Simulation summary

optPBE-vdW predicts that Ta5Cr2 (R-3m) (ε_biax = -1.5% in the (0001) plane) has an atomic volume of 16.2 Å3/atom.
DFT (r2SCAN) gives Fe3Pd4Si (I4/mmm) (remark: not the ground state) a crystallographic density Dx of 9.420 g/cm^3, a mean nearest-neighbour distance of 2.650 angstrom, a lattice parameter a of 3.858 angstrom, a lattice constant c of 14.71 angstrom and a ⟨d⟩ from the Pd site to its 12 NNs of 2.687 angstrom.
DFT (r2SCAN) predicts that LiAg2SbCl6 (R3) has an atomic volume of 23.8 Å3/atom.
PET-OMAD-S (machine-learned potential) predicts that Na3BrI2 (Imm2) has an E_f of -1.39 eV/atom.
hybrid DFT (HSE06) gives ScPO4 (Cmcm) an electron band mass of 1.22 m_e.
HSE06+D3(BJ) gives C10H4N2S2 (P-1) (under 4 GPa pressure) a calculated energy band gap of 2.03 eV.
rev-vdW-DF2 gives YAlCl6 (C2) (ε_biax = +1% in the (001) plane) an atomic volume of 26.1 Å3/atom.
hybrid DFT (HSE06) predicts that TiSi (titanium monosilicide) (Cmmm) (+1% [001] uniaxial strain) has a calculated energy band gap of 0.00 eV. Experimentally, unstrained TiSi (Pnma) has a band gap of 0 eV (metallic, no gap).
DFT (r2SCAN) predicts that CsTlF2 (Amm2) has an electron band mass of 0.51 m_e.
PET-OMat-S (machine-learned potential) gives Na3CaYS4 (P-43m) (remark: without LO-TO splitting) a top zone-centre optical mode of 311 1/cm.
WC gives HfAuGeSi (P4/nmm) (remark: doubtful: it includes the strain energy of another functional's geometry) an E_f of -0.39 eV/atom.
M06-HF predicts that double perovskite NaLa2TaO6 has a calculated minimum direct energy gap of 12.86 eV.